Calculated properties

PBEsol predicts that a neutral O vacancy defect (next to 2 Nb) in Ba3Nb2TiO9 (P-3m1, no. 164) (supercell of 30 atoms) has a density of states within about 0.4 eV of the Fermi energy of 0.335 states/eV per atom.